DFT results

| Formula | Case | Method | Remark | Reactive adsorption energy from the gas (negative if exothermic) [eV] |
|---|---|---|---|---|
| NO on α-cristobalite SiO2 (101) with 4.9 CH3 groups bonded to Si per square nanometre | coverage 0.61 per nm², reacted: CH3NO (with CH3 from the surface, on Si) | RPBE-D3//r2SCAN+rVV10 | not checked against measurements; other products may be lower | -0.49 |